According to HSE06 (partly with r2SCAN force constants) + T-matrix and Boltzmann transport, a substitutional B impurity at the Al site in zincblende AlP (charge q = 0, n_def = 1×10²⁰ cm⁻³) (remark: the same calculation in r2SCAN missed its lab check) has a mean phonon-defect scattering rate from the force-constant change alone (1 THz) of 0.043 ns⁻¹, a mean phonon-defect scattering rate from the force-constant change alone (1.5 THz) of 0.24 ns⁻¹, a mean phonon-defect scattering rate from the force-constant change alone (2 THz) of 0.95 ns⁻¹, a mean phonon-defect scattering rate from the force-constant change alone (3 THz) of 8.6 ns⁻¹, a mean phonon-defect scattering rate from the force-constant change alone (4 THz) of 41 ns⁻¹ and a mean phonon-defect scattering rate from the force-constant change alone (6 THz) of 94 ns⁻¹. At the DD-PBE0 on HSE06 geometries level, Fe on Hf's site in monoclinic HfO2 [P21/c] (charge +2, spin 3, about C1 symmetry) (remark: a lower, rearranged state exists) shows a net spin on all the Fe atoms of 3.58 electrons, a net spin on all the Hf atoms of -0.03 electrons and a net spin on all the O atoms of 2.45 electrons. According to harmonic transition-state theory on r2SCAN+rVV10//rev-vdW-DF2, *IrF6 → *IrF5 + *F on Ir(111) predosed with aluminum to 11.6 atoms nm⁻² (1.03 nm² surface supercell) (remark: the same calculation in rev-vdW-DF2 missed its lab check on clean surfaces' barriers; the surface itself rearranges; an adsorbed state may be short-lived; it may split as it lands; the search may have missed a lower arrangement of the layer; no saddle was found on the path; may be too fast, as any rise to the separated fragments isn't counted; further bonds break past the saddle) has a log10 of the forward rate constant in s⁻¹ (200 °C) of 13.0, a log10 of the forward rate constant in s⁻¹ (300 °C) of 13.1 and a log10 of the forward rate constant in s⁻¹ (400 °C) of 13.1. At the r2SCAN ΔSCF on r2SCAN+rVV10 geometries level, a C atom (in C4H9S; bonded to 2 H, C and S) of reacted BuSH (split into C4H9S (on Mo) and H (on Mo)) on Mo(110) (clean surface) (adsorption density 0.89 nm⁻²) (remark: its lab check passed, but had no case like this; other products may be lower) shows a core-level C 1s binding energy (from the Fermi level, calibrated to one measured line) of 284.82 eV. At the ωB97M-V//ωB97X-D3(BJ) level, the gas-phase dissociation InH(OH)2⁻ → In(OH)2 + H⁻ (remark: not checked against measurements) shows a dissociation energy at 0 K of 3.00 eV. According to DFT (PBEsol), a substitutional P impurity at the Al site in corundum (Al2O3) (charge-neutral) has a distance from P to O (the 3 nearest O) of 1.79 Å, a stretching force constant between P and O (the 3 nearest O) of 3.6 eV/Å², a distance from P to O (the 4th to 6th nearest O) of 2.31 Å and a stretching force constant between P and O (the 4th to 6th nearest O) of 0.9 eV/Å². According to DFT (LDA), Ruddlesden-Popper Ca2ZrO4 ((001) film at -2% biaxial strain, space group Pbca) (remark: not checked against measurements) has a strain energy relative to the stress-free cell of 69.5 meV per formula unit and a mean in-plane stress (positive if tensile) of -4.7 GPa. At the r2SCAN ΔSCF level, a Zn atom (neighbours O at 1.89, 1.99 and 2.08 Å; H at 1.56 Å; nearest metal Zn at 2.80 Å; 1.56 Å from the defect) at an O vacancy holding one H (charge -1; as H on metal; the missing O was bonded to 4 Zn; nearest metals Zn at 1.7 Å, Zn at 2.1 Å, Zn at 2.2 Å, Zn at 2.7 Å and Ga at 3.1 Å) in amorphous Ga-Zn oxide (Ga:Zn = 1:5) (remark: not checked against measurements; a learned potential made the glass; it may ionize in a larger cell; metals trap two of the electrons, and in HSE06 such forms are almost never as stable as charge +1; without the cell's charged background, about 0.2 eV higher per unit of positive charge) shows a core-level Zn 2p binding-energy shift (relative to its element's mean in the defect-free film) of -0.25 eV. At the PBE0-D3(BJ)//ωB97X-D3(BJ) level, the gas-phase dissociative electron attachment e⁻ + Ta(OEt)3 → Ta(OEt)2 + OEt⁻ (remark: not checked against measurements; a ground state's spin is unsure) shows a thermochemical threshold energy at 0 K of 3.26 eV. According to HSE06 on r2SCAN geometries, an In atom (neighbours O at 2.12, 2.14, 2.15, 2.19 and 2.56 Å; H at 1.82 Å; nearest metal In at 3.13 Å; 1.82 Å from the defect) at interstitial H (charge -1; as H on metal; nearest metals In at 1.8 Å, In at 1.9 Å, Ga at 3.1 Å, In at 3.2 Å and In at 3.4 Å) in indium gallium oxide (amorphous, 3 In per 1 Ga) (remark: such values missed their lab check, which had only other elements; a learned potential made the glass; usually not the lowest form at this charge; includes a lasting rearrangement of the glass) has a quadrupole coupling C_Q of ¹¹⁵In of 234 MHz and a field-gradient asymmetry η of 0.24. At the LAK on r2SCAN geometries level, a Zn atom (bonded to 4 O; 3.41 Å from the defect) at an O vacancy (charge 0; the missing O was bonded to 1 In and 3 Zn; nearest metals In at 1.7 Å, Zn at 1.7 Å, Zn at 1.7 Å, Zn at 2.6 Å and Zn at 3.3 Å) in indium zinc oxide (amorphous, 1 In per 1 Zn) (remark: such values missed their lab check; a learned potential made the glass) shows a quadrupole coupling C_Q of ⁶⁷Zn of -9.4 MHz. According to optB88-vdW//rev-vdW-DF2, SiCl3* dissociation into SiCl2* and Cl* on the Si-terminated C49-TiSi2(021) surface (a < c < b) (remark: the same calculation in rev-vdW-DF2 missed its lab check) has an activation barrier from the adsorbed reactant of 0.42 eV. According to transition-state theory on optB88-vdW//r2SCAN+rVV10, the reaction HfCl4 → HfCl3* + Cl* on bare Cu(111) slab (0.88 nm² periodic slab, gas held at 10 Pa) (remark: r2SCAN+rVV10 missed its lab check on sticking probabilities; the product can fall back, so it assumes a further step that takes 1 s) has a log10 of the net rate per site in s⁻¹, ignoring competing reactions (150 °C) of -3.9, a log10 of the net rate per site in s⁻¹, ignoring competing reactions (250 °C) of -5.5, a log10 of the net rate per site in s⁻¹, ignoring competing reactions (350 °C) of -6.5 and a log10 of the net rate per site in s⁻¹, ignoring competing reactions (450 °C) of -7.3. According to DFT (r2SCAN), an O atom (bonded to 3 Ga; 2.76 Å from the defect) at interstitial H (charge -1; as H on metal; nearest metals In at 1.7 Å, Ga at 2.5 Å, Ga at 2.6 Å, Ga at 3.3 Å and Ga at 3.3 Å) in amorphous In-Ga-Zn oxide (In:Ga:Zn = 2:2:1) (remark: such values missed their lab check; a learned potential made the glass; the structure isn't a minimum in HSE06; usually not the lowest form at this charge) has a quadrupole coupling C_Q of ¹⁷O of 5.37 MHz and a field-gradient asymmetry η of 0.14. According to PBEsol on r2SCAN geometries, vacancy-mediated migration of Ag in WC [P-6m2] (substitutional on the W site, paired with V_W) (remark: the same calculation in r2SCAN missed its lab check) has an activation energy of diffusion at a fixed vacancy concentration of 2.93 eV. According to RPBE on r2SCAN+rVV10 geometries, isolated Fe atom on defective free-standing ML 1H-MoSe2 (one V_Se, upper Se sublayer) (remark: the same calculation in r2SCAN+rVV10 missed its lab check) has a binding energy (at its deepest site, against the free atom, positive if bound) of 3.08 eV, an energy relative to the free atom (at the transition state for passing through) of -0.55 eV, an energy relative to an adatom on the pristine sheet (at its deepest site) of -1.91 eV and an energy relative to an adatom on the pristine sheet (at the transition state for passing through) of 0.62 eV.